With r²SCAN, we obtain for CuP₃O₉ in Cc a hole mass (at 17° from a) of 2.1 m_e, a hole mass (along b) of 5.3 m_e and a hole mass (at 17° from the normal to the ab plane) of 6.9 m_e.
Calculations on Mn₃Ru in Immm with r²SCAN yield an elastic constant (C44) of 53.2 GPa, an elastic constant (C55) of 123 GPa and an elastic constant (C66) of 127 GPa.
With HSE, we obtain for C₁₃H₁₃BrO₃S in P1̄ a theoretical least direct gap of 4.39 eV and a theoretical band gap with spin-orbit coupling of 4.37 eV.
Calculations on K₃Lu(BO₃)₂ in Pnnm with r²SCAN yield a volume of 14.3 Å³/atom.
With r2SCAN+rVV10, we obtain for NdTe₃ in Cmcm a colour CIELAB (L*) of 72, a colour CIELAB (a*) of 17, a colour CIELAB (b*) of 16 and a colour CIELAB (C*) of 23.
Calculations on C₃H₁₀ClNO₃ in P2₁2₁2₁ with r2SCAN+rVV10 yield an electron mass (along c) of 4.3 m_e, an electron mass (along b) of 10 m_e and an electron mass (along a) of 17 m_e.
With HSE, we obtain for La₅SbS₄ in I4/mmm a theoretical band gap with spin-orbit coupling of 0.00 eV.
With r2SCAN+rVV10, we obtain for WTe2 in P-6m2 an electrons per atom (filled shells, W 5d) of 5.2, a band centre from the valence band top (filled shells, W 5d) of -2.43 eV, an electrons per atom (filled shells, Te 5s) of 1.8, a band centre from the valence band top (filled shells, Te 5s) of -11.40 eV, an electrons per atom (filled shells, Te 5p) of 4.1 and a band centre from the valence band top (filled shells, Te 5p) of -3.20 eV.
Calculations on Cm(BF₄)₃ in P6₃/m with r²SCAN yield a mean Bader basin volume (Cm) of 15.9 Å³, a mean Bader basin volume (B) of 1.0 Å³ and a mean Bader basin volume (F) of 14.5 Å³.
Calculations on CaRhPdGe₂ in I4̄m2 with r²SCAN (remark: metallic, and in good metals electrons carry most of the heat) yield an electronic thermal conductivity by Wiedemann Franz at 300 K of 29 W/(m K), a bulk over shear modulus of 2.51, a longitudinal sound speed of 4.72 km/s, a transverse sound speed of 2.41 km/s, a mean sound speed of 2.70 km/s, a Debye temperature of 305 K and a minimum lattice thermal conductivity of 0.77 W/(m K).
Calculations on Rb₃Hg₂Cl₅F₂ in I4/mmm with r2SCAN+rVV10 yield a nearest neighbours (Hg–F) of 2.20 Å, a nearest neighbours (Rb–F) of 2.61 Å, a nearest neighbours (Hg–Cl) of 2.63 Å and a nearest neighbours (Rb–Cl) of 3.34 Å.
Calculations on SrSn2Te3 in P-3m1 with r2SCAN+rVV10 yield a bulk over shear modulus of 1.63, a longitudinal sound speed of 3.66 km/s, a transverse sound speed of 2.12 km/s, a mean sound speed of 2.36 km/s, a Debye temperature of 217 K and a minimum lattice thermal conductivity of 0.42 W/(m K).
Calculations on NiIrGe₂ in P2₁/m with r²SCAN yield a nearest neighbours (Ni–Ge) of 2.40 Å and a nearest neighbours (Ir–Ge) of 2.44 Å.
Calculations on SrAuGa₃ in Cmcm with r²SCAN yield a volume of 21.0 Å³/atom.
Calculations on HfTa₅B₄ in P4/m with r²SCAN yield a formation energy of -0.66 eV/atom.
With r²SCAN, we obtain for tin-119 Mössbauer spectra of Rh₂PtSn₂ in Cmc2₁ a mean isomer shift against CaSnO3 or SnO2 of 1.51 mm/s.
Calculations on sulfohalite (Na₆(SO₄)₂ClF) with HSE yield a theoretical least direct gap of 6.72 eV and a theoretical band gap with spin-orbit coupling of 6.72 eV.
Calculations on SrV(AsO₄)₂ in C2/m with HSE yield a theoretical least direct gap of 3.27 eV.
Calculations on TbPdGe₂ in Immm with r²SCAN yield a mean Bader charge (Tb) of 1.61 e, a mean Bader charge (Pd) of -0.90 e and a mean Bader charge (Ge) of -0.36 e.
With r²SCAN, we obtain for Y₃Si₄ in Cmcm a shear modulus of 58.4 GPa, a Young's modulus of 141 GPa, a Poisson ratio of 0.20, a density of 4.37 g/cm³, a hydrostatic bulk modulus of 79.1 GPa and a universal anisotropy index of 0.22.
With r²SCAN, we obtain for Ni5Zn2Si in I4/mmm a bulk modulus of 195 GPa.
Calculations on ZrPdAs2 in P4/nmm with HSE yield a theoretical band gap of 0.00 eV.
With HSE, we obtain for La₆MgSn₂S₁₄ in P3 a theoretical least direct gap of 3.28 eV, a theoretical band gap with spin-orbit coupling of 3.01 eV and a theoretical least direct gap with spin-orbit coupling of 3.26 eV.
Calculations on Y₅O₄(SeO₃)₂Br₃ in C2/m with HSE yield a theoretical band gap of 4.99 eV.